Calculated properties

aqueous cleavage of the Sn-O bond of Sn(OH)3-OGa(OH)2(H2O) (a cluster model of an oxide of In, Ga, Zn or Sn, such as IGZO or ITO) by HF, 3 added explicit waters, c(etchant) = 1 mol/L, via initial addition of the new group to the metal; B3LYP-D4/C-PCM (remark: this method missed its lab check; the metal has fewer neighbors than in many solids, so may react far more easily than its film; the metal may hold too few waters; ωB97M-V's barriers on metals are below measured ones; forms with a further bridge, which can be much lower, were left out); Gibbs free energy at 25 °C of the upper point relative to the lower point (points taken from the ωB97M-V barrier): 50.3 kJ/mol
the aqueous oxidation of the Si-Ge bond of Si(GeH3)(OH)2-GeH3 (a cluster model of SiGe) by Cl2, 3 further explicit waters, etchant at 1 mol/L, one-step oxidation; B3LYP-D4/C-PCM (remark: this method missed its lab check; ωB97M-V's barriers for Ge and SiGe are far above those from measured etch rates); Gibbs free energy at 25 °C of the upper point relative to the lower point (points taken from the ωB97M-V barrier): 55.9 kJ/mol
aqueous cleavage of the Ge-N bond of Ge(OH)3-NHGeH3 (a cluster model of germanium oxynitride) by HF with H3O⁺, associative route in 1 M pre-associated etchant with 3 extra explicit solvent waters; B3LYP-D4/C-PCM (remark: this method missed its lab check); Gibbs free energy at 25 °C of the upper point relative to the lower point (points taken from the ωB97M-V barrier): 59.4 kJ/mol
the aqueous cleavage of the Ge-H bond of Ge(SiH3)2F-H (a cluster model of SiGe) by HF2⁻, 3 further explicit waters, etchant at 1 mol/L, direct path with no adduct; B3LYP-D4/C-PCM (remark: this method missed its lab check; ωB97M-V's barriers for Ge and SiGe are far above those from measured etch rates); Gibbs free energy at 25 °C of the upper point relative to the lower point (points taken from the ωB97M-V barrier): 131.5 kJ/mol
HF-induced splitting of In(OH)2(H2O)-OIn(OH)2(H2O) (In2O3 model cluster) at its In–O bond with H3O⁺ as co-reactant under aqueous conditions, via initial addition of the incoming ligand to the metal, 1 M etchant as a preformed complex, 3 added explicit waters; B3LYP-D4/C-PCM (remark: this method missed its lab check; the metal has fewer neighbors than in many solids, so may react far more easily than its film; the metal may hold too few waters; ωB97M-V's barriers on metals are below measured ones; forms with a further bridge, which can be much lower, were left out); Gibbs free energy at 25 °C of the upper point relative to the lower point (points taken from the ωB97M-V barrier): 43.5 kJ/mol
wet-chemical oxidation of the Ge-Ge bond in a GeH(GeH3)(OH)-GeH3 cluster representing germanium by aqueous PAA (peracetic acid), stepwise oxidative pathway, 1 M etchant, 3 added explicit waters; B3LYP-D4/C-PCM (remark: this method missed its lab check; ωB97M-V's barriers for Ge and SiGe are far above those from measured etch rates); Gibbs free energy at 25 °C of the upper point relative to the lower point (points taken from the ωB97M-V barrier): 82.0 kJ/mol
Si(SiH3)2(OH)-SiH3 + HO2⁻ (aqueous Si–Si cleavage, O–O bond retained, Si cluster model), 3 additional explicit water molecules, 1 M etchant, associative mechanism; B3LYP-D4/C-PCM (remark: this method missed its lab check); Gibbs free energy at 25 °C of the upper point relative to the lower point (points taken from the ωB97M-V barrier): 65.0 kJ/mol
Ge–Ge bond cleavage in the SiGe cluster model GeH(GeH3)(SiH3)-GeH3 by F⁻ in aqueous solution, microsolvated by 3 additional H2O, c(etchant) = 1 mol/L, direct path without an adduct; B3LYP-D4/C-PCM (remark: this method missed its lab check; ωB97M-V's barriers for Ge and SiGe are far above those from measured etch rates); Gibbs free energy at 25 °C of the upper point relative to the lower point (points taken from the ωB97M-V barrier): 170.5 kJ/mol